DFT results

| formula | space group | system | functional | remark | result |
|---|---|---|---|---|---|
| PtCo₃Ge₂Si₂ | Pm | uniaxially strained by +2% along [001] | r²SCAN | - | maximum distance from Co to its first-shell neighbors 2.975 Å; average transverse strain -0.620 % |
| Fe3CoB4 | Pm | -3% uniaxial strain along [010] | GGA-PBE | - | maximum distance from Co to its first-shell neighbors 2.156 Å; average transverse strain 1.109 % |
| Co₃Ni₂Si₁₀ | C2/m | uniaxially strained by -2% along [100] | r²SCAN | - | maximum distance from Co to its first-shell neighbors 2.319 Å; average transverse strain 0.542 % |
| IrCoSi₂ | P2₁ | uniaxially strained by -1% along [100] | GGA-PBEsol | - | maximum distance from Co to its first-shell neighbors 2.845 Å; average transverse strain 0.375 % |
| CoNi₃ | Cmmm | under biaxial strain of +2% in the (001) plane | GGA-PBEsol | - | maximum distance from Co to its first-shell neighbors 2.496 Å; strain perpendicular to the (001) plane -1.158 % |
| Co₂GeSi | P2₁ | uniaxially strained by +4.5% along [100] | GGA-PBE | - | maximum distance from Co to its first-shell neighbors 2.908 Å; average transverse strain -1.281 % |
| Cs₂CoSe₂ | Ibam | under biaxial strain of -0.8% in the (100) plane | GGA-PBEsol | not the ground state | maximum distance from Co to its first-shell neighbors 2.399 Å; strain perpendicular to the (100) plane 1.028 % |
| Co₂Al₁₃Cd | Amm2 | under biaxial strain of -1% in the (001) plane | GGA-PBE | - | maximum distance from Co to its first-shell neighbors 2.766 Å; strain perpendicular to the (001) plane 1.382 % |
| Cu2CoSnS4 | Fmm2 | - | GGA-PBEsol | - | maximum distance from Co to its first-shell neighbors 2.210 Å |
| Co₂RuO₄ | Imma | uniaxially strained by -1% along [010] | GGA-PBE | - | maximum distance from Co to its first-shell neighbors 1.955 Å; average transverse strain 0.319 % |
| CoAu₂Cu | C2/m | at 12 GPa | GGA-PBEsol | - | maximum distance from Co to its first-shell neighbors 2.748 Å; relative volume variation -5.711 % |
| Co₃NiSi₈ | C2/m | under biaxial strain of +1.5% in the (100) plane | GGA-PBEsol | - | maximum distance from Co to its first-shell neighbors 2.328 Å; strain perpendicular to the (100) plane -0.985 % |
| TiMoCoAl | Pmmm | under biaxial strain of +1.5% in the (010) plane | GGA-PBE | - | maximum distance from Co to its first-shell neighbors 3.253 Å; strain perpendicular to the (010) plane -1.346 % |
| FeCo₃Ni | Cm | under biaxial strain of -0.75% in the (001) plane | GGA-PBEsol | - | maximum distance from Co to its first-shell neighbors 2.494 Å; strain perpendicular to the (001) plane 0.772 % |
| CoPtNi₂Si₄ | Pm | under biaxial strain of -1% in the (010) plane | GGA-PBE | - | maximum distance from Co to its first-shell neighbors 2.821 Å; strain perpendicular to the (010) plane 1.424 % |
| Hf₂CoNi₂Si₄ | Imm2 | at 2.5 GPa | GGA-PBE | - | maximum distance from Co to its first-shell neighbors 2.605 Å; relative volume variation -2.000 % |
| CoTiNi2Ge4 | Pm | +3% biaxial strain in the (100) plane, other dimensions held | GGA-PBEsol | doubtful | maximum distance from Co to its first-shell neighbors 3.023 Å |
| Fe₄Co | Fmmm | - | GGA-PBE | - | maximum distance from Co to its first-shell neighbors 2.460 Å |
| Lu2CoRu5B4 | Cmmm | +2% biaxial strain in the (010) plane | GGA-PBEsol | - | maximum distance from Co to its first-shell neighbors 2.119 Å; strain perpendicular to the (010) plane -1.783 % |
| CoNiCuAl₃ | Cmcm | at 3 GPa | r²SCAN | - | maximum distance from Co to its first-shell neighbors 2.924 Å; relative volume variation -1.796 % |
| Fe₄CoPt₂Ni | Cm | under biaxial strain of -2.25% in the (001) plane | GGA-PBEsol | - | maximum distance from Co to its first-shell neighbors 2.638 Å; strain perpendicular to the (001) plane 2.686 % |
| Fe₄Co₂PtNi | C2/m | under biaxial strain of -2% in the (001) plane | GGA-PBE | - | maximum distance from Co to its first-shell neighbors 2.628 Å; strain perpendicular to the (001) plane 1.371 % |
| RhPtCo₃Al₁₀ | Pm | under biaxial strain of +1.5% in the (001) plane | GGA-PBEsol | - | maximum distance from Co to its first-shell neighbors 2.694 Å; strain perpendicular to the (001) plane -0.973 % |
| CoFe | Imma | - | GGA-PBEsol | - | maximum distance from Co to its first-shell neighbors 2.809 Å |
| VCoSi | Pnma | under biaxial strain of +3% in the (001) plane | GGA-PBEsol | - | maximum distance from Co to its first-shell neighbors 2.289 Å; strain perpendicular to the (001) plane -2.128 % |
| CoNi₂Si₆ | Immm | uniaxially strained by +1% along [010] | r²SCAN | - | maximum distance from Co to its first-shell neighbors 2.305 Å; average transverse strain -0.382 % |
| CoPtSi₂ | Pmc2₁ | - | GGA-PBEsol | - | maximum distance from Co to its first-shell neighbors 2.838 Å |
| CrCoBr₄ | Cmmm | at 4 GPa | GGA-PBEsol | - | maximum distance from Co to its first-shell neighbors 2.481 Å; relative volume variation -6.819 % |
| MnFe2CoNi8 | Pmm2 | -1.2% uniaxial strain along [010] | GGA-PBE | - | maximum distance from Co to its first-shell neighbors 2.549 Å; average transverse strain 0.433 % |
| FeCoB₂ | Pmn2₁ | - | GGA-PBE | - | maximum distance from Co to its first-shell neighbors 2.132 Å |
| Co₂Ir₂NiCu₃ | P1 | - | GGA-PBE | - | maximum distance from Co to its first-shell neighbors 2.711 Å |
| CoNi3B2 | Fmm2 | - | GGA-PBE | - | maximum distance from Co to its first-shell neighbors 2.712 Å |